[r2SCAN] Y3Rh2Sn3 (P-62m): energy of formation = -0.84 eV/atom
[r2SCAN] cubic SrF2 (Fm-3m, No. 225): energy of formation = -4.24 eV/atom; vs expt.: formation enthalpy = -1214 kJ/mol (298 K)
[r2SCAN] Ru2AsP3 (Pm): mean electron mass = 0.71 m_e
[r2SCAN] orthorhombic Pt2InGe (Pbcm, No. 57): interband ε2 (0.5 eV) = 68, interband ε2 (0.75 eV) = 41, interband ε2 (1 eV) = 34, interband ε2 (1.25 eV) = 21, interband ε2 (1.5 eV) = 14, interband ε2 (2 eV) = 10